Computed values

crystal	space group	method	remark	ΔE (vs. R3 phase) [meV/atom]
zinc blende SiGe	F-43m, no. 216	r2SCAN meta-GGA	doubtful: it includes the strain energy of another functional's geometry	-8.63
TiW	R-3m, no. 166	DFT (PBE)	doubtful: it includes the strain energy of another functional's geometry	203.3
ScAlO3	R32	rigid-ion Morse (force field)	-	10.18